First-principles data

crystal & system & theory & remark & result \\
\hline
bare W(110) & (cyclopentadienyl)tris(dimethylamido)zirconium adsorbed on a full inhibitor layer of (dimethylamino)trimethylsilane (bound by SiMe3(NMe2) → SiC5H14N* + ½ H2; 2.0 per nm²), 1.48 nm² cell & optB88-vdW//r²SCAN+rVV10 & not checked against measurements & E_ads of the molecule (negative = bound) -0.99 eV \\
bare Cu(111) & reaction Ru(PhEt)(Et-chd) → Ru(Et-chd)* + PhEt* (Ru(PhEt)(Et-chd) = (1-ethyl-1,4-cyclohexadiene)(ethylbenzene)ruthenium) at a full inhibitor layer of 3-hexyne (bound by hexyne → C6H9* + ½ H2; 2.7 per nm²), less one molecule per cell,, 1.48 nm² cell, gas at 10 Pa & transition-state theory on r²SCAN+rVV10 & not checked against measurements; from a constrained structure, not a true saddle; the inhibitors move aside, over an unknown barrier; with estimated vibrations & E_a(from adsorbed state, 250 °C) in the Arrhenius rate law 0.90 eV; log10 of the forward prefactor in s⁻¹ at 250 °C, with the adsorbed state as the initial state 14.0; log10 of the rate constant from the adsorbed state in s⁻¹ at 250 °C 5.4; log10 k_r (reverse reaction, k_r in s⁻¹) at 250 °C 9.1; log10 of the site-normalised forward rate (s⁻¹) at 250 °C, reverse step neglected -0.1 \\
clean Ru(0001) & HfCl4 adsorbed on a full inhibitor layer of butylsilane (bound by SiH3(nBu) → SiC4H10* + H2; 6.3 per nm²), in-plane cell area 1.57 nm² & rev-vdW-DF2//r²SCAN+rVV10 & not checked against measurements; the reference layer relaxed to a lower form & E_ads of the molecule (negative = bound) -0.30 eV \\
amorphous HfO2 with 6.7 OH/nm² & H2O adsorbed on a full inhibitor layer of 2,2,6,6-tetramethyl-3,5-heptanedione (enol) (bound by Hthd + OH* → C11H19O2* + H2O; 1.7 per nm²), 1.19 nm² periodic slab, gas held at 10 Pa & transition-state theory on rev-vdW-DF2//r²SCAN+rVV10 & r2SCAN+rVV10 missed its lab check on layers' densities and losses; one patch of a glass that a learned potential made & log10 θ_eq of the intact molecule at 250 °C, neglecting reactions -3.4 \\
TiN(100) (clean surface) & reaction [C5H7O2]* + Mo(C6H6)2 → [C5H7O2]Mo(C6H6)* + C6H6 at a full inhibitor layer of acetylacetone (enol) (bound by Hacac → C5H7O2* + ½ H2; 3.4 per nm²), less one molecule per cell,, in-plane cell area 1.78 nm² & optB88-vdW//r²SCAN+rVV10 & not checked against measurements; a structure isn't fully relaxed; the top may be a constrained point on the way into the layer & E_TS relative to the separated reactants 0.61 eV \\
amorphous SiO2 with 4.1 OH/nm² & reaction O-[C10H23Si]* + HfCp(NMe2)3 → O-Hf(C5H5)(NMe2)2* + [C10H23Si]NMe2 (HfCp(NMe2)3 = (cyclopentadienyl)tris(dimethylamido)hafnium) at a full inhibitor layer of (dimethylamino)dimethyl(octyl)silane (bound by SiMe2(nOct)(NMe2) + H* → SiC10H23* + C2H7N; 2.8 per nm²), 1.45 nm² periodic slab, gas held at 10 Pa & transition-state theory on optB88-vdW//r²SCAN+rVV10 & not checked against measurements; a higher saddle may lie on the way; a spectator ligand has slipped on or left its metal; an unconfirmed saddle; one patch of a glass that a learned potential made; the slab has a lower form; with estimated vibrations & log10 k_r (reverse reaction, k_r in s⁻¹) at 250 °C 8.7 \\